Calculated properties

| formula | case | method | remark | net s spin on the atom (in its PAW sphere) [electrons] |
|---|---|---|---|---|
| InGaZnO4 (amorphous, low density, 5.53 g/cm³) | H atom (neighbours In at 1.68 Å (which has 3 O); nearest O at 2.36 and 2.58 Å) at an O vacancy with one H 2.4 Å away (charge 0; as H on metal; the missing O was bonded to 2 In and 1 Zn; the metals nearest to the vacant site are In at 1.9 Å, In at 2.3 Å, Zn at 2.4 Å, In at 3.2 Å and Zn at 3.3 Å) | LAK on r2SCAN geometries | a learned potential made the glass; this form is never the stable one in HSE06 | 0.021 |